[HISS] PtS2Cl2 [C2/m], atomically thin sheet, 2 ML: electron affinity = 6.05 eV
[revTPSS] Pb6Se5Te [C2/m], (010) surface, 13.1 Å film: electron affinity = 3.60 eV
[optB86b-vdW] TiSnPtS6 [Cm], sheet, 1 layer: electron affinity = 5.42 eV
[DFT (PBEsol)] Fr2AsOF5(100) surface [I4mm], slab thickness = 6.4 Å: electron affinity = 2.46 eV
[DFT (r2SCAN)] GeSi5(010) surface [Pmn2_1], H-terminated 11.6 Å slab: electron affinity = 3.66 eV
[MS-PBEl] ordered AlP0.75As0.25(11-20) surface [P3m1], slab thickness = 3.9 Å: electron affinity = 3.52 eV
[hybrid DFT (HSE06)] Hg2CdTe3(100) surface [I-4m2], slab thickness = 4.6 Å: electron affinity = 3.51 eV
[BLYP] Si3Ge2Sn(010) surface [Cm], H-terminated 8.0 Å slab: electron affinity = 3.14 eV
[DFT (LDA)] CdNaPS4(100) surface [I-4], slab thickness = 9.6 Å: electron affinity = 3.24 eV
[optB88-vdW] Al2AsSb [Pmc21], (010) surface, 14.4 Å film: electron affinity = 4.02 eV
[DFT (r2SCAN)] SnSi6C(010) surface [Cm], slab thickness = 5.5 Å: electron affinity = 4.85 eV
[DFT (LDA)] GaInTe3(001) surface [P2_1/c], slab thickness = 22.1 Å: electron affinity = 4.49 eV
[hybrid DFT (HSE06)] IrNaK2H6(110) surface [Fm-3m], slab thickness = 11.3 Å: electron affinity = 1.76 eV
[SCAN] MgCN2(11-20) surface [R-3m], slab thickness = 6.5 Å: electron affinity = 1.65 eV
[HSEsol] ordered Mg0.2Cd0.2Hg0.6S(11-20) surface [R3m], slab thickness = 8.3 Å: electron affinity = 4.35 eV
[rev-vdW-DF2] TlSe-type InTlTe2(101) surface, slab thickness = 10.8 Å: electron affinity = 4.29 eV